Calculated properties

We ran TPSS on Au5Sb (space group R32) and found that its average DOS within approximately ±0.4 eV of the Fermi level is 0.285 states/eV per atom.
We ran DFT-PBEsol on Se substituting for P in Ir2P (space group Fm-3m) (1 in 8) and found that its average DOS within approximately ±0.4 eV of the Fermi level is 0.338 states/eV per atom.
When A15 Nb3Ga is calculated with DFT-PBEsol, the average DOS within approximately ±0.4 eV of the Fermi level is 1.282 states/eV per atom.
We ran DFT-r2SCAN on a N_i^{×} center in Zr3CN (space group R3c) (calculated in a cell of 30 atoms) and found that its average DOS within approximately ±0.4 eV of the Fermi level is 0.480 states/eV per atom.
We ran DFT-PBE on HfZr2N3 (space group P-3m1) and found that its average DOS within approximately ±0.4 eV of the Fermi level is 0.270 states/eV per atom.
When hollandite-type KIr4O8 (space group I4/m) is calculated with SCAN (remark: doubtful), the average DOS within approximately ±0.4 eV of the Fermi level is 0.532 states/eV per atom.
When MnP-type palladium monogermanide is calculated with WC, the average DOS within approximately ±0.4 eV of the Fermi level is 0.274 states/eV per atom.
We ran rSCAN on a V_As^{×} center in C2As2Te (space group P-3m1) (calculated in a cell of 35 atoms) and found that its average DOS within approximately ±0.4 eV of the Fermi level is 0.253 states/eV per atom.
We ran DFT (LDA) on PdNiSi (space group P-62m) and found that its average DOS within approximately ±0.4 eV of the Fermi level is 0.280 states/eV per atom.
We ran DFT-PBE on a two-dimensional crystal of HgSiCSe (biaxially strained in-plane by +1.5%) and found that its average DOS within approximately ±0.4 eV of the Fermi level is 0.346 states/eV per atom.
We ran DFT-PBE on ordered Ge0.5SiSn0.5C (space group I-4m2) and found that its average DOS within approximately ±0.4 eV of the Fermi level is 0.144 states/eV per atom.
When W2MoGeSi5 (space group I4mm) is calculated with DFT-PBEsol, the average DOS within approximately ±0.4 eV of the Fermi level is 0.148 states/eV per atom.